Computed values

Formula & Space group & System & Method & E$_{vac}$ − E$_{VBM}$ [eV] \\
\hline
AgTaS$_{3}$ (110) & Cmcm, no. 63 & d$_{slab}$ = 6.6 Å & GGA-PBE & 5.39 \\